## aminated monoclinic HfO₂(001) with 3.8 × 10¹⁴ cm⁻² bridging NH₂ and 3.8 × 10¹⁴ cm⁻² bridging OH, surface Hf atom (bonded to 5 O and N, and to F of the adsorbate; 1.1 Å below the adsorbate-free surface's top heavy atom; one of 2 alike) beside reacted hexafluorobutadiene (split into C4F5 (on O) and F (on Hf)), at a coverage of 0.95/nm²
r2SCAN on r2SCAN+rVV10 geometries results
remark: the surface is metastable, as it has a lower form; other products may be lower
Bader charge of Hf (ground state): 2.64 e
Bader charge of Hf (with the core hole, counting its charge): 2.77 e
range of the initial-state Hf 4f7/2 shifts over the like atoms (highest less lowest): 0.22 eV

## TiN(111)/m-HfO₂(001)/TiN(111) stack, Hf atom (bonded to 4 O at 2.02 to 2.22 Å and 1 Ti at 3.09 Å; 1.8 Å from the defect's centre; 2.5 Å into the monoclinic HfO2(001) from the electrode's outer plane) at an O vacancy (0.9 Å outside the electrode's outer plane) in a stack
r2SCAN meta-GGA results
remark: one small model of the interface
Bader charge of Hf (ground state): 1.59 e
gain of electrons on the atom with a core hole (in the bands within about 1 eV of the Fermi level): 0.26